Relaxed structures from a DFT study of interstitial H in amorphous SnO2

They can include metastable forms and reference structures, such as a clean host or a free molecule. Learned potentials proposed many of the starting structures, and made any amorphous part.

A periodic cell (1 H, 104 O and 52 Sn atoms, charge -1), relaxed in HSE06:
157
Lattice="12.6216 0 0 0 12.6216 0 0 0 12.6216" pbc="T T T"
O 3.616 1.645 0.086
O 11.224 3.76 0.178
O 8.739 11.638 0.458
Sn 11.678 5.768 0.581
O 12.422 7.674 0.649
Sn 12.446 2.226 0.655
O 9.462 8.453 0.742
O 0.959 5.092 0.939
O 7.197 7.326 0.909
O 2.989 11.466 1.12
O 11.19 10.675 1.205
O 5.397 2.697 1.313
Sn 5.3 6.669 1.279
O 7.705 1.196 1.403
O 11.116 1.055 1.481
Sn 4.778 10.507 1.475
Sn 0.158 9.525 1.642
O 6.76 10.185 1.629
O 4.435 8.421 1.846
O 1.272 2.257 1.944
O 9.035 3.87 1.898
O 5.471 12.425 1.906
Sn 4.01 1.413 1.991
Sn 7.188 3.177 1.955
O 6.169 5.129 2.209
Sn 8.002 8.642 2.209
Sn 7.579 11.956 2.323
O 0.506 11.464 2.442
O 11.124 5.96 2.529
O 1.967 9.345 2.516
O 3.868 6.127 2.693
Sn 11.241 12.261 2.797
O 9.098 10.122 2.882
O 3.431 3.316 2.982
Sn 1.401 3.865 3.034
O 11.834 8.501 3.068
Sn 2.321 11.38 3.234
O 11.864 3.518 3.266
Sn 3.03 7.845 3.304
O 3.026 0.582 3.449
Sn 10.057 4.58 3.524
O 1.339 5.769 3.483
O 4.221 10.491 3.496
O 9.222 12.574 3.471
O 6.567 8.236 3.615
Sn 4.883 4.548 3.671
O 9.079 7.589 3.668
O 6.465 3.177 3.905
Sn 12.421 6.835 4.11
Sn 10.314 9.197 4.215
O 6.933 11.289 4.331
O 11.41 10.883 4.397
O 11.933 0.719 4.469
O 8.368 5.064 4.592
O 1.485 7.96 4.678
O 9.726 2.992 4.753
Sn 5.63 9.668 4.787
Sn 7.643 6.919 4.944
O 1.116 3.233 5.042
O 5.919 5.886 5.038
O 4.009 8.317 4.983
Sn 11.716 2.598 5.05
O 11.323 5.447 5.208
O 1.628 11.567 5.203
O 3.769 4.671 5.336
Sn 8.533 12.191 5.367
O 11.413 8.022 5.523
O 9.142 10.046 5.63
O 7.635 1.32 5.663
Sn 7.727 3.264 5.657
O 4.568 0.053 5.874
Sn 12.174 11.873 5.986
O 6.863 8.423 6.125
Sn 2.681 0.263 6.409
Sn 2.285 4.016 6.532
O 1.906 6.061 6.521
O 8.966 7.124 6.5
Sn 2.492 8.062 6.468
O 10.232 12.452 6.516
O 0.689 0.759 6.814
O 5.932 3.606 6.814
Sn 5.019 5.49 6.778
O 5.181 10.091 6.758
Sn 10.906 6.59 6.934
O 11.185 2.589 6.977
O 3.114 2.16 7.093
H 1.056 6.222 7.17
O 7.666 11.801 7.215
Sn 8.885 9.044 7.278
Sn 5.675 12.001 7.317
O 4.192 7.296 7.413
O 8.35 4.212 7.479
O 12.51 10.635 7.656
O 0.82 3.767 7.821
O 0.065 6.554 7.904
Sn 5.793 8.37 7.914
O 2.891 11.638 7.925
O 3.724 4.533 7.992
O 6.448 6.324 7.971
O 10.428 8.164 8.225
Sn 0.009 2.002 8.264
Sn 4.74 2.856 8.366
O 10.647 5.219 8.377
O 9.757 10.562 8.448
O 5.509 1.038 8.53
O 8.783 1.737 8.504
Sn 9.877 3.342 8.528
Sn 1.748 10.134 8.519
Sn 9.331 12.522 8.453
O 7.454 9.282 8.569
O 11.294 0.524 8.994
Sn 7.427 5.078 9.22
O 5.54 11.271 9.199
Sn 12.557 5.073 9.283
Sn 11.276 9.63 9.298
O 0.433 8.738 9.483
O 11.633 3.207 9.625
O 1.151 1.199 9.655
O 5.887 3.94 9.812
O 5.507 8.668 9.893
O 1.785 4.981 9.957
O 2.882 9.479 10.122
O 3.977 2.278 10.248
O 8.903 4.096 10.183
O 1.069 11.17 10.228
O 8.232 12.071 10.16
O 7.766 6.667 10.326
Sn 6.983 10.35 10.277
Sn 5.152 0.245 10.409
Sn 12.341 12.539 10.545
O 10.911 11.206 10.836
O 3.292 12.421 10.902
O 12.272 6.079 11.145
Sn 4.012 8.144 11.107
O 10.985 8.715 11.125
Sn 2.302 1.617 11.245
O 6.332 1.571 11.32
O 8.315 9.321 11.302
Sn 0.379 8.001 11.367
O 2.274 7.168 11.632
O 9.404 1.835 11.747
O 6.237 11.652 11.688
Sn 2.513 10.81 11.759
O 1.169 3.105 11.863
Sn 5.296 3.227 11.855
Sn 2.042 5.011 11.877
Sn 7.967 0.524 11.996
O 5.091 6.805 11.98
Sn 8.517 7.331 11.956
O 0.581 0.605 12.178
Sn 9.237 3.755 12.193
O 4.237 9.807 12.23
O 3.891 4.511 12.341
Sn 9.955 10.166 12.346
O 1.007 9.7 12.419
O 9.713 5.778 12.453
O 7.218 3.86 12.557

A periodic cell (104 O and 52 Sn atoms), relaxed in r2SCAN:
156
Lattice="12.6216 0 0 0 12.6216 0 0 0 12.6216" pbc="T T T"
O 3.623 1.665 0.1
O 11.226 3.734 0.19
O 8.744 11.625 0.484
Sn 11.675 5.736 0.592
O 12.429 7.635 0.647
Sn 12.441 2.201 0.696
O 9.471 8.402 0.751
O 7.185 7.248 0.904
O 0.964 5.053 1.024
O 2.997 11.482 1.131
Sn 5.259 6.539 1.19
O 11.175 10.64 1.223
O 7.71 1.191 1.42
O 5.379 2.674 1.367
O 11.076 1.021 1.459
Sn 4.791 10.474 1.456
Sn 0.156 9.493 1.645
O 6.765 10.149 1.617
O 4.46 8.352 1.785
O 9.03 3.85 1.897
O 5.468 12.399 1.927
Sn 3.994 1.371 2.032
O 1.314 2.179 1.955
Sn 7.171 3.164 2.001
Sn 7.981 8.585 2.201
O 6.169 5.1 2.256
Sn 7.585 11.927 2.33
O 0.507 11.447 2.421
O 11.132 5.929 2.545
O 1.977 9.315 2.506
O 3.829 6.073 2.664
Sn 11.226 12.22 2.783
O 9.074 10.084 2.885
Sn 1.388 3.808 3.042
O 3.423 3.258 3.094
O 11.841 8.459 3.068
O 11.85 3.444 3.236
Sn 2.316 11.334 3.235
Sn 3.107 7.849 3.293
O 3.016 0.541 3.525
Sn 10.047 4.544 3.529
O 4.217 10.415 3.478
O 9.224 12.559 3.487
O 1.358 5.677 3.595
O 6.556 8.198 3.621
Sn 4.843 4.554 3.72
O 9.085 7.53 3.671
O 6.425 3.147 3.959
Sn 12.439 6.785 4.092
Sn 10.304 9.151 4.207
O 6.932 11.269 4.347
O 11.414 10.828 4.385
O 11.943 0.67 4.454
O 8.35 5.029 4.605
O 9.696 2.934 4.747
O 1.535 7.894 4.671
Sn 5.644 9.656 4.802
Sn 7.623 6.888 4.946
O 4.037 8.292 5.016
Sn 11.687 2.544 5.05
O 1.081 3.169 5.07
O 5.881 5.856 5.055
O 11.315 5.363 5.201
O 1.625 11.476 5.216
O 3.589 4.889 5.365
Sn 8.535 12.162 5.385
O 11.456 7.965 5.515
O 9.155 10 5.646
O 7.602 1.284 5.72
Sn 7.71 3.238 5.682
O 4.596 0.019 5.827
Sn 12.175 11.822 5.974
O 6.855 8.396 6.134
Sn 2.697 0.248 6.341
Sn 2.235 3.966 6.543
O 8.966 7.072 6.517
Sn 2.448 8.133 6.475
O 10.242 12.437 6.527
O 1.492 6.116 6.74
O 0.691 0.725 6.789
O 5.907 3.628 6.83
Sn 4.967 5.513 6.805
O 5.156 10.082 6.775
Sn 10.917 6.533 6.875
O 3.14 2.147 7.045
O 11.184 2.6 6.996
O 7.671 11.757 7.239
Sn 8.911 8.995 7.308
Sn 5.671 12.005 7.323
O 8.402 4.26 7.496
O 4.099 7.294 7.457
O 0.37 6.356 7.649
O 12.512 10.601 7.662
O 0.875 3.657 7.917
Sn 5.764 8.374 7.913
O 2.907 11.676 7.925
O 3.659 4.532 7.992
O 6.408 6.335 7.976
O 10.542 8.117 8.176
Sn 12.6 1.905 8.267
Sn 4.717 2.864 8.389
O 10.842 5.259 8.417
O 5.5 1.044 8.543
O 8.79 1.744 8.505
Sn 1.764 10.166 8.531
O 9.763 10.517 8.473
Sn 9.311 12.501 8.468
Sn 9.9 3.355 8.561
O 7.457 9.253 8.575
O 11.281 0.46 9.002
Sn 7.41 5.082 9.226
O 5.526 11.259 9.207
Sn 0.067 4.949 9.342
Sn 11.325 9.616 9.291
O 0.464 8.624 9.429
O 1.128 1.15 9.684
O 11.643 3.149 9.666
O 5.862 3.954 9.826
O 5.502 8.679 9.89
O 1.92 4.976 10.008
O 2.871 9.477 10.126
O 8.921 4.123 10.193
O 1.002 11.12 10.236
O 8.21 12.059 10.167
O 3.953 2.31 10.275
O 7.812 6.709 10.254
Sn 6.971 10.323 10.285
Sn 5.15 0.229 10.425
Sn 12.303 12.526 10.609
O 10.867 11.199 10.867
O 3.269 12.415 10.892
Sn 4.013 8.13 11.1
O 11.011 8.689 11.112
O 12.348 6.012 11.156
Sn 2.286 1.609 11.261
O 6.329 1.571 11.327
O 8.306 9.298 11.32
Sn 0.394 7.977 11.36
O 9.412 1.815 11.724
O 2.296 7.163 11.709
O 6.226 11.632 11.721
Sn 2.496 10.81 11.776
O 1.162 3.118 11.879
Sn 5.271 3.204 11.91
O 5.178 6.793 11.877
Sn 7.963 0.509 12.013
Sn 2.072 5.016 11.962
Sn 8.499 7.295 11.952
O 0.609 0.573 12.226
Sn 9.225 3.731 12.213
O 4.231 9.805 12.217
O 9.72 5.752 12.45
O 0.993 9.685 12.421
Sn 9.938 10.133 12.359
O 3.945 4.579 12.508
O 7.195 3.862 12.579
